According to SCAN+rVV10, In4AlP4As [I-4m2] has a conduction-band effective mass of 0.09 m₀. According to DFT-LDA, ZrSi2C3 [Imm2] has a conduction-band effective mass of 0.33 m₀. According to BLYP, BaYNO [P4/mmm] (remark: doubtful: the gap is so narrow that the bands may be inverted) has a conduction-band effective mass of 0.27 m₀. According to DFT-LDA, Tl6AsPO8 [P3] has a conduction-band effective mass of 0.41 m₀. According to r2SCAN+D3(BJ)-ATM, ZnCdH2O2F2 [Pm] has a conduction-band effective mass of 0.39 m₀. At the r²SCAN level, MgGePN [I2_12_12_1] shows a conduction-band effective mass of 0.18 m₀. According to mBEEF, Rb2CdO2 [I4/mmm] has a conduction-band effective mass of 0.71 m₀. At the AM05 level, Sb6WO12 [R-3] (remark: doubtful) shows a conduction-band effective mass of 1.01 m₀. According to GGA-PBEsol, InGa2Al2Sb5 [Imm2] has a conduction-band effective mass of 0.03 m₀. At the GGA-PBEsol level, Na2YScSe3S [Pm] (remark: doubtful) shows a conduction-band effective mass of 0.59 m₀. At the HSE level, RbCsK3F5 [Cm] shows a conduction-band effective mass of 0.50 m₀. According to DFT-LDA, BaMgO2 [P4/nmm] has a conduction-band effective mass of 0.48 m₀.